the second transition state in the aqueous cleavage of the Ge-N bond of GeF3-NHGe(OH)3 (a cluster model of the oxidised surface of a nitride of Ge) by F⁻ (3 further explicit waters, etchant at 1 mol/L, associative path; at this point: Ge-O forms) was studied in ωB97M-V/SMD//B3LYP-D4, where its Ge–N(leaving group) Wiberg bond index equals 0.81, its IAO charge on the central Ge atom equals 1.84 e, its leaving-nitrogen IAO charge equals -1.09 e and its Wiberg bond index (WBI) for the incipient Ge–O bond equals 0.07. Within ωB97M-V/SMD//B3LYP-D4, the third intermediate in the aqueous cleavage of the Ge-N bond of GeF3-NHGe(OH)3 (a cluster model of the oxidised surface of a nitride of Ge) by acid hydrolysis with H3O⁺ (3 further explicit waters, etchant at 1 mol/L, associative path; at this point: adduct) is found to have a Ge–N(leaving group) Wiberg bond index of 0.51, an IAO charge on the central Ge atom of 1.88 e, a leaving-nitrogen IAO charge of -0.89 e and a Wiberg bond index (WBI) for the new Ge-O bond of 0.70. Within ωB97M-V/SMD//B3LYP-D4, the second intermediate in the aqueous cleavage of the Ge-N bond of GeF3-NHGe(OH)3 (a cluster model of the oxidised surface of a nitride of Ge) by H2O2 (keeping its O-O bond) (3 further explicit waters, etchant at 1 mol/L, associative path; at this point: adduct) is found to have a Ge–N(leaving group) Wiberg bond index of 0.77, an IAO charge on the central Ge atom of 1.82 e, a leaving-nitrogen IAO charge of -1.07 e and a Wiberg bond index (WBI) for the new Ge-O bond of 0.69.